## Pca2₁ ZrO2, (111) film at -1% biaxial strain
r²SCAN+rVV10 results
mean Born dynamical charge of Zr: 5.38 e
mean Born dynamical charge of O: -2.69 e

## substoichiometric polar Pca2_1 ZrO2 with uncompensated oxygen vacancies occupying 4.69% of the O sublattice, stress-free, Zr32O61 cell
r²SCAN+rVV10 results
mean Born dynamical charge of Zr: 5.25 e
mean Born dynamical charge of O: -2.75 e